r²SCAN + T-matrix and Boltzmann transport gives the point defect C_{O} in monoclinic gallia (triply coordinated O position with two Ga neighbors on tetrahedral sites, C shifts off-site during optimization, much like an interstitial next to a vacancy, +4 charged defects at 1×10²⁶ m⁻³, no scattering by free electrons or holes) (remark: this method missed its lab check on dopants that give free carriers; rough, as a distortion around the defect is nearly unstable) a mean rate of pure mass-difference scattering of phonons by defects at 1.5 THz of 0.0012 ns⁻¹, a mean rate of pure mass-difference scattering of phonons by defects at 2 THz of 0.0041 ns⁻¹, a mean rate of pure mass-difference scattering of phonons by defects at 3 THz of 0.019 ns⁻¹, a mean rate of pure mass-difference scattering of phonons by defects at 4 THz of 0.074 ns⁻¹ and a mean rate of pure mass-difference scattering of phonons by defects at 6 THz of 2.5 ns⁻¹.
r²SCAN + T-matrix and Boltzmann transport gives Ta on Si's site in 4H-SiC (P63mc) (4H polytype, quasi-cubic (k) Si site, charge +1, no free-carrier scattering, 1e20 defects/cm³) (remark: this method missed its lab check on dopants that give free carriers) a mean rate of pure mass-difference scattering of phonons by defects at 2 THz of 3.3 ns⁻¹, a mean rate of pure mass-difference scattering of phonons by defects at 3 THz of 38 ns⁻¹, a mean rate of pure mass-difference scattering of phonons by defects at 4 THz of 550 ns⁻¹, a mean rate of pure mass-difference scattering of phonons by defects at 6 THz of 140 ns⁻¹, a mean rate of pure mass-difference scattering of phonons by defects at 8 THz of 62 ns⁻¹ and a mean rate of pure mass-difference scattering of phonons by defects at 12 THz of 67 ns⁻¹.
r²SCAN + T-matrix and Boltzmann transport predicts that K on C's site in C (Fd-3m) (charge +1, 2 unpaired electrons, no free-carrier scattering, 1e20 defects/cm³) (remark: this method missed its lab check on dopants that give free carriers; leaves out scattering by the defect's spin or reorientation) has a mean rate of pure mass-difference scattering of phonons by defects at 4 THz of 0.25 ns⁻¹, a mean rate of pure mass-difference scattering of phonons by defects at 6 THz of 1.6 ns⁻¹, a mean rate of pure mass-difference scattering of phonons by defects at 8 THz of 7.4 ns⁻¹, a mean rate of pure mass-difference scattering of phonons by defects at 12 THz of 140 ns⁻¹, a mean rate of pure mass-difference scattering of phonons by defects at 16 THz of 130 ns⁻¹ and a mean rate of pure mass-difference scattering of phonons by defects at 24 THz of 70 ns⁻¹.
PBEsol (partly with r²SCAN force constants) + T-matrix and Boltzmann transport gives the point defect Ge_{Ga} in ZnInGaO4 (IGZO) (R3m, rhombohedral) (modeled as ordered, q = +1 defects at 1E20/cm³, no phonon scattering by electrons or holes) (remark: the same calculation in r2SCAN missed its lab check on dopants that give free carriers; the real, disordered material conducts heat much less well) a mean rate of pure mass-difference scattering of phonons by defects at 0.5 THz of 1.1e-05 ns⁻¹, a mean rate of pure mass-difference scattering of phonons by defects at 1 THz of 0.00017 ns⁻¹, a mean rate of pure mass-difference scattering of phonons by defects at 1.5 THz of 0.00091 ns⁻¹, a mean rate of pure mass-difference scattering of phonons by defects at 2 THz of 0.0028 ns⁻¹, a mean rate of pure mass-difference scattering of phonons by defects at 3 THz of 0.0071 ns⁻¹ and a mean rate of pure mass-difference scattering of phonons by defects at 4 THz of 0.059 ns⁻¹.
r²SCAN + T-matrix and Boltzmann transport predicts that Cr on Al's site in wurtzite AlN (P63mc) (charge +1, 2 unpaired electrons, no free-carrier scattering, 1e20 defects/cm³) (remark: this method missed its lab check on dopants that give free carriers; leaves out scattering by the defect's spin or reorientation) has a mean rate of pure mass-difference scattering of phonons by defects at 2 THz of 0.11 ns⁻¹, a mean rate of pure mass-difference scattering of phonons by defects at 3 THz of 0.63 ns⁻¹, a mean rate of pure mass-difference scattering of phonons by defects at 4 THz of 2.6 ns⁻¹, a mean rate of pure mass-difference scattering of phonons by defects at 6 THz of 35 ns⁻¹, a mean rate of pure mass-difference scattering of phonons by defects at 8 THz of 49 ns⁻¹ and a mean rate of pure mass-difference scattering of phonons by defects at 12 THz of 37 ns⁻¹.
r²SCAN + T-matrix and Boltzmann transport gives Y on Mg's site in MgO (Fm-3m) (charge +1, no free-carrier scattering, 1e20 defects/cm³) (remark: this method missed its lab check on dopants that give free carriers) a mean rate of pure mass-difference scattering of phonons by defects at 2 THz of 0.88 ns⁻¹, a mean rate of pure mass-difference scattering of phonons by defects at 3 THz of 7.9 ns⁻¹, a mean rate of pure mass-difference scattering of phonons by defects at 4 THz of 76 ns⁻¹, a mean rate of pure mass-difference scattering of phonons by defects at 6 THz of 110 ns⁻¹, a mean rate of pure mass-difference scattering of phonons by defects at 8 THz of 32 ns⁻¹ and a mean rate of pure mass-difference scattering of phonons by defects at 12 THz of 20 ns⁻¹.